First-principles data

LAK on r2SCAN geometries gives an In atom (bonded to 5 O and 1 H; to 6 O without the defect; 1.87 Å from the defect) at an O vacancy holding one H (charge -1; as H on metal; the missing O was bonded to 1 In, 1 Ga and 2 Zn; nearest metals Zn at 1.6 Å, Zn at 1.9 Å, Ga at 2.2 Å, In at 2.6 Å and Ga at 3.0 Å) in a-InGaZnO4 obtained at a quenching rate of 3 K ps⁻¹ (remark: such values missed their lab check, which had only other elements; a learned potential made the glass; metals trap two of the electrons, and in HSE06 such forms are almost never as stable as charge +1) a quadrupole coupling C_Q of ¹¹⁵In of -348 MHz.